[r2SCAN+D3(BJ)-ATM] tetragonal SrRhAuGa₂ (space group P4/nmm), (110) facet, 4.4 Å thick layer: calculated electronic band gap = 0.0 eV
[HSE06 hybrid DFT] TmH3 (space group P63/mmc): calculated electronic band gap = 0.0 eV